First-principles data

Calculations on the silicon-calcium pair (Si_Ga–Ca_Ga) in beta-Ga2O3 (charge state +1, total spin 1/2, Ga sites with CN = 4 (avg. Ga–O 1.84 Å) and CN = 6 (avg. 2.00 Å), point group ≈ C1) with r²SCAN on HSE06 geometries yield a net spin on all the Ca atoms of 0.00 electrons, a net spin on all the Ga atoms of -0.02 electrons, a net spin on all the O atoms of 1.02 electrons and a net spin on all the Si atoms of 0.00 electrons. Calculations on Ca on Hf's site next to N on O's site in monoclinic HfO2 [P21/c] (charge -2, spin 1/2, on the O site with 4 Hf at a mean 2.20 Å, about C1 symmetry) with r²SCAN on HSE06 geometries yield a net spin on all the Ca atoms of 0.03 electrons, a net spin on all the Hf atoms of -0.01 electrons, a net spin on all the N atoms of 0.81 electrons and a net spin on all the O atoms of 0.17 electrons.